r2SCAN+rVV10 run on KVO2(SO4)·3H2O (P21) finished: shear modulus = 22 GPa, Young's modulus = 56 GPa
PBEsol run on yttrium oxide Y3O2 (P63/mmc) finished: shear modulus = 34 GPa, Young's modulus = 89 GPa
r2SCAN run on Zr3CTe (Cmcm) finished: shear modulus = 72 GPa, Young's modulus = 183 GPa
r2SCAN run on KNaSr3Ir8Si8 (I4mm) finished: shear modulus = 51 GPa, Young's modulus = 122 GPa
PBEsol run on BeHfN2 (P3m1) finished: shear modulus = 74 GPa, Young's modulus = 199 GPa
r2SCAN run on LiSr7GdMg7O16 (Pm) finished: shear modulus = 66 GPa, Young's modulus = 166 GPa
r2SCAN+rVV10 run on lanthanum aluminum bromide La5Al4Br4 (I4/mcm) finished: shear modulus = 33 GPa, Young's modulus = 82 GPa
r2SCAN run on Ni2Zn3Si (Fd-3m) finished: shear modulus = 72 GPa, Young's modulus = 186 GPa
r2SCAN+U run on calcium titanium oxide Ca2Ti5O9 (Pmm2) finished: shear modulus = 73 GPa, Young's modulus = 188 GPa
r2SCAN run on MnFeAs (P-62m) finished: shear modulus = 48 GPa, Young's modulus = 121 GPa
PBEsol run on Sc2Co3Ga intermetallic (P63/mmc) finished: shear modulus = 65 GPa, Young's modulus = 170 GPa
r2SCAN run on LaCuAl3 intermetallic (C2/m) finished: shear modulus = 50 GPa, Young's modulus = 125 GPa